Simulation summary

r²SCAN energies of spin-polarised determinants predicts that NV⁻ in 3C-SiC at (−0.9, +1.7, 0)% strain has a zero-spin state above the triplet of 0.16 eV. r²SCAN energies of spin-polarised determinants gives NV⁻ in diamond with back Ge at (−0.5, −0.5, −0.5)% strain a zero-spin state above the triplet of 0.21 eV.